## Br⁻ + CF2BrCF2⁺ ion-pair channel of gas-phase CF2BrCF2Br under electron impact, parent molecule: 1,2-dibromotetrafluoroethane
B2GP-PLYP-D3(BJ)//ωB97X-D3(BJ) results
remark: not checked against measurements
thermochemical threshold at 0 K: 8.32 eV

## gas-phase dissociative electron attachment e⁻ + Ru(CO)3(PMe3) → Ru(CO)3⁻ + PMe3
B2GP-PLYP-D3(BJ)//ωB97X-D3(BJ) results
remark: not checked against measurements
thermochemical threshold at 0 K: 0.44 eV